Task: estimate the optB88-vdW result for GeBrF3 (Cmc21) (at 3 GPa).
Answer: cell volume per atom 17 Å³ per atom

Task: estimate the PET-OMat-S+D3(BJ) (machine-learned potential) result for C7H5NO5 (P-1) ((100)-plane biaxial strain: +1.6%).
Answer: E(ε) − E(0) 0.219 meV/atom and half-trace of the in-plane stress tensor (compression negative) 0.211 GPa